Within TASK, interstitial oxygen near the SiO2-on-Si0.75Ge0.25(001) interface, Si0.75Ge0.25 strained to Si (7.0 Å into the Si0.75Ge0.25 from interface 2, bonded to 2 Si at charge 0) (remark: one site in one model; shallow levels aren't counted) is found to have a stable charge from the valence band maximum to the conduction band minimum of Si0.75Ge0.25 of 0.00 e.